DFT results

r2SCAN-L gives tetragonal Ag₂Au₈NbTa (P4/mmm) (remark: doubtful: it includes the strain energy of another functional's geometry) an energy of formation of -0.03 eV/atom.
mBEEF predicts that rhombohedral ZnZrF₆ (zinc hexafluorozirconate) (R3̄) has an energy of formation of -3.46 eV/atom.
vdW-DF3-opt1 gives Hf2W2C3 (C2/m) (remark: doubtful: it includes the strain energy of another functional's geometry) an energy of formation of -0.63 eV/atom.
DFT (PBEsol) predicts that cubic PbCr (P2₁3) (remark: not the ground state) has an energy of formation of 0.75 eV/atom.
SevenNet-0 (machine-learned potential) gives TiPdGe (F-43m) an energy of formation of -0.66 eV/atom.
DFT (PBEsol) gives monoclinic Ga₆InAs₄Sb₃ (Cm) an energy of formation of -0.19 eV/atom.
rVV10 predicts that cubic SnSe₂ (tin(IV) selenide) (Pa3̄) has an energy of formation of -0.26 eV/atom. In experiments on SnSe2 (P-3m1), the formation enthalpy is -0.4308 eV/atom (298 K).
RPA@r2SCAN gives tetragonal AgRu₂Nb (P4/mmm) an energy of formation of 0.11 eV/atom.